crystal & symmetry & functional & result \\
\hline
tetragonal Ag$_3$ScCa$_2$ & P4/mmm & PET-OMat-S (machine-learned potential) & elastic stiffness c44 21.62 GPa; VRH Poisson's ratio 0.322; longitudinal sound velocity v$_l$ (polycrystalline) 3.669 km/s; S-wave velocity of the polycrystalline material 1.879 km/s; Debye temperature derived from elastic moduli 217.8 K \\
rhombohedral ordered Sn$_{0.1}$Si$_{0.9}$ & R3m & PBEsol & elastic stiffness c44 45.95 GPa; VRH Poisson's ratio 0.261; empirically predicted hardness H$_V$ 7.236 GPa; longitudinal sound velocity v$_l$ (polycrystalline) 7.146 km/s; S-wave velocity of the polycrystalline material 4.066 km/s; Debye temperature derived from elastic moduli 485.6 K \\
rhombohedral BaB$_2$HfO$_6$ & R$\bar{3}$ & MACE-MPA-0+D3(BJ) (machine-learned potential) & elastic stiffness c44 26.32 GPa; VRH Poisson's ratio 0.312; longitudinal sound velocity v$_l$ (polycrystalline) 5.329 km/s; S-wave velocity of the polycrystalline material 2.786 km/s; Debye temperature derived from elastic moduli 393.6 K \\
tetragonal InRu$_3$Si$_2$ & P4/mmm & PET-MAD-S 1.6 (machine-learned potential) & elastic stiffness c44 92.94 GPa; VRH Poisson's ratio 0.272; longitudinal sound velocity v$_l$ (polycrystalline) 5.902 km/s; S-wave velocity of the polycrystalline material 3.302 km/s; Debye temperature derived from elastic moduli 456.5 K \\
rhombohedral LaRb$_3$Cl$_6$ & R$\bar{3}$ & SevenNet-0 (machine-learned potential) & elastic stiffness c44 5.96 GPa; VRH Poisson's ratio 0.330; longitudinal sound velocity v$_l$ (polycrystalline) 2.997 km/s; S-wave velocity of the polycrystalline material 1.510 km/s; Debye temperature derived from elastic moduli 149.6 K \\
tetragonal ordered NaBr$_{0.75}$I$_{0.25}$ & I$\bar{4}$2m & PBEsol & elastic stiffness c44 3.34 GPa; highest zone-center phonon frequency of the computed cell 177.2 1/cm; VRH Poisson's ratio 0.439; longitudinal sound velocity v$_l$ (polycrystalline) 2.462 km/s; S-wave velocity of the polycrystalline material 0.810 km/s; Debye temperature derived from elastic moduli 82.39 K \\
trigonal In$_5$ScN$_6$ & P3m1 & PET-MAD-S 1.6 (machine-learned potential) & elastic stiffness c44 49.17 GPa; VRH Poisson's ratio 0.330; longitudinal sound velocity v$_l$ (polycrystalline) 5.744 km/s; S-wave velocity of the polycrystalline material 2.896 km/s; Debye temperature derived from elastic moduli 388.7 K \\
tetragonal ordered Ga$_{0.2}$Al$_{0.8}$Sb & I$\bar{4}$m2 & MACE-MPA-0 (machine-learned potential) & elastic stiffness c44 33.38 GPa; VRH Poisson's ratio 0.293; empirically predicted hardness H$_V$ 3.828 GPa; longitudinal sound velocity v$_l$ (polycrystalline) 4.452 km/s; S-wave velocity of the polycrystalline material 2.408 km/s; Debye temperature derived from elastic moduli 257.9 K \\